DFT results

Calculations on MoVSSe3 in P3m1 (constrained to the NbMoSSe3 lattice) with LDA yield a density of states within about 0.2 eV of the Fermi energy of 0.286 states/eV per atom, a spin polarization around the Fermi energy of -42.78 % and a largest on-site spin moment of 0.922 μB.
Calculations on BiCu3Te4 in C2/m with PET-OMAD-S (machine-learned potential) yield a formation energy from the elements of 0.02 eV atom⁻¹.
Calculations on AlIn3ScN5 in R3m (+2% uniaxial strain parallel to [1-100]) with HSE06 yield a calculated lowest direct band-gap energy E_dir of 1.415 eV, an E_strain of 3.013 meV/atom and a uniaxial stress (tension positive) of 3.437 GPa.
Calculations on BaSiF6 in R-3m with optB88-vdW yield a calculated lowest direct band-gap energy E_dir of 7.537 eV.
Calculations on Al3Mg3Sb3SO2 in Cm with LDA (remark: doubtful: the cell's symmetry or starting geometry may have kept it from a lower structure) yield a calculated E_gap of 0.00 eV.
With HSE06, we obtain for CdZn5Te6 in P-4m2 a calculated E_gap of 2.07 eV.
With PBEsol, we obtain for orthorhombic PtSi in Pnma (+1% uniaxial strain along [001]) (remark: without LO-TO splitting) a highest-frequency Γ mode without LO–TO splitting of 402 cm^-1.
Calculations on HfSeH2 in R3m (-2.25% biaxial strain in the (0001) plane) with rev-vdW-DF2 (remark: doubtful: the gap is so narrow that the bands may be crossed or inverted) yield a calculated lowest direct band-gap energy E_dir of 0.504 eV.